Simulation summary

We ran r²SCAN on CsVF3 (space group P63/mmc) and found that its ρ_calc is 4.42 g/cm³, its decomposition energy (negative if stable) is 7 meV/atom and its crystal binding energy relative to isolated atoms is 4.65 eV per atom. We ran PBE on Pd2Pt4Si3 (space group I-4m2) and found that its cell volume per atom is 16 Å3/atom.